DFT results

crystal, case, method, remark, result
"Pt (111), bare", "reaction Ru(dmbd)(CO)3 → C9H9O3Ru* + H* (by C-H scission; Ru(dmbd)(CO)3 = tricarbonyl(2,3-dimethylbutadiene)ruthenium), supercell area of 1.07 nm²", RPBE//r2SCAN+rVV10, not checked against measurements; its electronic state is in doubt, "final-state energy with products adsorbed, relative to reactants at infinite separation 0.01 eV"
"cleavage of hydrogen from surface-bound AlHF2, with AlF2 and H both staying adsorbed, on Al3Ta(110) terminated by aluminum", -, rev-vdW-DF2, this method puts whole depositions too far uphill, reaction energy for separately adsorbed reactants and products 0.75 eV
"hydrogen-passivated (2×1) reconstruction of the silicon (001) surface, outside the reaction site", "reaction Cl* + H* → HCl(g) (recombinative desorption) with one atom from each of two neighbouring top atoms that aren't dimerised (SiH-Cl and SiH-H), surface supercell of 2.36 nm²", RPBE//r2SCAN+rVV10, not checked against measurements, reaction energy with products at infinite separation 0.42 eV; reaction energy with products still adsorbed 0.49 eV; desorption energy E_des (gaseous product) -0.08 eV
surface step CHCHCHCHCCHC* + O* → CCHCHCHCCHC* + OH* on the (111) face of nickel, -, r2SCAN+rVV10//rev-vdW-DF2, not checked against measurements, reaction energy for separately adsorbed reactants and products -0.05 eV
uncovered monoclinic WO3 (001), "ligand transfer O* + SOCl2 → O-SOCl* + Cl*, which hands Cl to a top W atom (originally bonded to 5 O), cell area 1.08 nm²", RPBE//r2SCAN+rVV10, not checked against measurements; other bonds change too, energy change from the separated reactants to the product 1.15 eV
reaction tmm* + O* → CH2C(CH)CH2* + OH* on Mo(111), tmm: trimethylenemethane, optB88-vdW//rev-vdW-DF2, not checked against measurements, reaction energy for separately adsorbed reactants and products 0.68 eV
the reaction Ti(CH3CH(CH3)O)2(NH)* → Ti(CH3CH(CH3)OH)(CH3CH(CH3)O)N* on N/Ti-terminated TiN(100), -, optB88-vdW//rev-vdW-DF2, this method puts whole depositions too far uphill, reaction energy for separately adsorbed reactants and products 1.64 eV
"cleavage of fluorine from surface-bound AlClF, with AlCl and F both staying adsorbed, on RuAl(100) terminated by aluminum", -, optB88-vdW//rev-vdW-DF2, this method puts whole depositions too far uphill, reaction energy for separately adsorbed reactants and products 0.36 eV
the reaction CH2CN* → CHCN* + H* on Si-terminated CoSi2(111), -, r2SCAN+rVV10//rev-vdW-DF2, not checked against measurements, reaction energy for separately adsorbed reactants and products 0.08 eV
"cleavage of chlorine from surface-bound AlHCl, with AlH and Cl both staying adsorbed, on Al3Ti(110) terminated by aluminum", -, optB88-vdW//rev-vdW-DF2, this method puts whole depositions too far uphill, reaction energy for separately adsorbed reactants and products 0.30 eV
the reaction CH3NH2* → CH3NH* + H* on Co(0001), -, r2SCAN+rVV10//rev-vdW-DF2, not checked against measurements, reaction energy for separately adsorbed reactants and products -0.14 eV
SiIOC(CH3)(CHC(CH3)(O))* → SiOC(CH3)(CHC(CH3)(O))* + I* on the Si-terminated PtSi(011) surface (b < a < c), -, RPBE//rev-vdW-DF2, not checked against measurements, reaction energy for separately adsorbed reactants and products -0.08 eV
unpassivated clean GaN(10-10) surface, "reaction Sc (adatom) + Ga (top layer) → Sc (top layer) + Ga (adatom) (an adatom's exchange into the top layer), surface supercell of 1.32 nm²", RPBE//r2SCAN+rVV10, not checked against measurements, "reaction energy (ΔE_rxn) -1.61 eV; best-site reaction energy to the product, among the sites sampled -1.68 eV"
bare Ru(0001), "reaction SiH3(NiPr2) → SiH3* + NiPr2* (SiH3(NiPr2) = (diisopropylamino)silane), 1.01 nm² cell", rev-vdW-DF2//r2SCAN+rVV10, not checked against measurements, "final-state energy with products adsorbed, relative to reactants at infinite separation -3.37 eV"
surface step CH2CHCH* + O* → CH2CHC* + OH* on the (211) face of iridium, -, optB88-vdW//rev-vdW-DF2, not checked against measurements, reaction energy for separately adsorbed reactants and products 0.12 eV
dissociation of adsorbed SiCl3N(CH3)2 into adsorbed SiCl2N(CH3)2 and an adsorbed Cl atom on Ni-terminated δ-Ni2Si(100) (axes b < a < c), -, RPBE//rev-vdW-DF2, not checked against measurements, reaction energy for separately adsorbed reactants and products -0.98 eV
surface decomposition of SiFN(CH3)2* to SiN(CH3)2* + F* on the Si termination of tetragonal-phase MoSi2(112), -, r2SCAN+rVV10//rev-vdW-DF2, not checked against measurements; the surface itself rearranges, reaction energy for separately adsorbed reactants and products 0.10 eV
aluminum–ligand bond scission Al(CH3CH(CH2)CH3)(CH2CHCH2)* → Al(CH2CHCH2)* + CH3CH(CH2)CH3* on Al/Rh-terminated RhAl(110), -, optB88-vdW//rev-vdW-DF2, this method puts whole depositions too far uphill, reaction energy for separately adsorbed reactants and products 0.50 eV
a-HfO2 slab with 6.7 surface OH per nm², "reaction Hf(NMe2)4 → HfC8H24N4(H)* (in which the surface's O-H bond parts, with what it took from the surface in brackets; Hf(NMe2)4 = tetrakis(dimethylamido)hafnium) at a full inhibitor layer of (diethylamino)trimethylsilane (bound by SiMe3(NEt2) + H* → SiC3H9* + C4H11N; 2.5 per nm²), supercell area of 1.19 nm²", optB88-vdW//r2SCAN+rVV10, "not checked against measurements; a product has no bond to the surface, and might desorb; one patch of a glass that a learned potential made", "final-state energy with products adsorbed, relative to reactants at infinite separation -1.08 eV"
amorphous Si3N4 with 4.3×10¹⁴ cm⁻² NH2 and 4.3×10¹⁴ cm⁻² NH, "reaction NH2* + Hacac → acac* + NH3 (Hacac = acetylacetone (enol)), supercell area of 1.16 nm²", rev-vdW-DF2//r2SCAN+rVV10, not checked against measurements; its edge-sharing tetrahedra may be unusually reactive; one patch of a glass that a learned potential made; the slab has a lower form, reaction energy between isolated reactants and isolated products -0.37 eV
hydroxylated m-ZrO2(-111) slab carrying 4.5 bridging OH per nm², "reaction RuCpEt(CO)2 → Ru(C5H5)(CO)2* + Et* (RuCpEt(CO)2 = dicarbonyl(cyclopentadienyl)(ethyl)ruthenium), supercell area of 1.33 nm²", HSE06-D3(BJ)//r2SCAN+rVV10, not checked against measurements, "final-state energy with products adsorbed, relative to reactants at infinite separation 0.03 eV"
CCN(ads) → CN(ads) + C(ads) on Rh(111), -, rev-vdW-DF2, not checked against measurements, reaction energy for separately adsorbed reactants and products -0.09 eV
am-Al2O3 with 7.2 F per nm² of surface, "ligand transfer F* + Si(CH3)4 → CH3* + SiF(CH3)3, which hands CH3 to a top Al atom (originally bonded to 2 O and 2 F), cell area 1.11 nm²", ωB97M-V//r2SCAN+rVV10, "not checked against measurements; one patch of a glass that a learned potential made; the product has a lower form; the surface is metastable, as it has a lower form", ΔE (separated reactants → separated products) 0.59 eV; desorption energy of the product molecule 0.73 eV
bond-breaking step that turns adsorbed CH3CH2CH into adsorbed CH3CH2C plus hydrogen adatom on Ni/Si-terminated NiSi(111), -, r2SCAN+rVV10//rev-vdW-DF2, not checked against measurements, reaction energy for separately adsorbed reactants and products -0.02 eV